First-principles data

r2SCAN+rVV10 run on clean ruthenium (0001) surface, bis(ethylcyclopentadienyl)ruthenium adsorbed on a full inhibitor layer of iodoethane (bound by EtI → C2H4* + I* + ½ H2; 2.5 per nm²), 1.57 nm² surface unit cell finished: shortest distance from the molecule's H to an inhibitor's I = 3.12 Å, height of the precursor's Ru above the undisturbed layer's top heavy atom = 3.3 Å, net Bader charge of the adsorbed molecule = -0.04 e